| compound | space group | case | lab value | method | remark | result |
|---|---|---|---|---|---|---|
| Ba3Pt4Bi4 | Immm | (013) surface | - | DFT (r2SCAN) | - | workfunction 2.92 eV |
| ordered GaAs0.75P0.25 | P-43m | point defect Zn_Ga | - | a hydrogen-like model (on r2SCAN's band mass) | a hydrogen-like estimate | ionization energy of the deepest defect level, measured from the nearer band edge 0.04 eV; acceptor transition level relative to the valence band maximum 0.04 eV |
| alpha-Sr2V2O7 | P-1 | (010) surface | - | DFT (r2SCAN) | - | specific surface energy 0.44 J/m^2 |
| Y4Sb3Se | R-3m | (01-15) surface | - | DFT (r2SCAN) | - | specific surface energy 0.73 J/m^2 |
| NiGeSb | P21/c | (10-1) surface, no spin | - | RPBE | - | specific surface energy 0.57 J/m^2 |
| AgIn3As2Te2 | P-4m2 | (001) surface plane | - | HSE06, as a correction to r2SCAN+rVV10 | - | IP (HSE06) 5.07 eV; HSE06 electron affinity of the most stable surface 4.50 eV |
| Ba2Ti3Nb4O18 | P21/c | - | - | G0W0 from r2SCAN | - | lowest direct QP gap from one-shot GW starting from r2SCAN 4.64 eV; smallest vertical gap minus band gap by single-shot GW on r2SCAN orbitals 0.06 eV |
| BaPd3Tl2 | P6mm | (10-11) surface | - | RPA, on RPBE's structures | - | OH adsorption energy (RPA) -0.43 eV; RPA adsorption energy of O 0.48 eV; RPA adsorption energy of O relative to that of OH 0.91 eV |
| RbSr(CO3)F | P-6m2 | (0001) surface | - | DFT (r2SCAN) | - | specific surface energy 0.38 J/m^2 |
| beta-SnF2 | P212121 | - | SnF2 (C2/c): cohesive energy = 3.81 eV per atom (heats of formation); SnF2 (monoclinic, C2/c): density = 4.85 g/cm³ | r2SCAN+rVV10 | - | density 5.10 g/cc; decomposition energy ΔE_d (compound minus competing phases) 13 meV/atom; atomization energy per atom 4.18 eV per atom |
| Ag2CdSiS4 | Pmn21 | point defect Pd_Ag | - | the study of a defect (r2SCAN, along one configuration coordinate) | - | Huang-Rhys factor of the defect 24.7; room-temperature spectral width of the acceptor emission 0.39 eV |
| Sr5Sn2P6 | Pbam | - | - | DFT (r2SCAN) | - | net magnetic moment μ 0.00 μB per atom |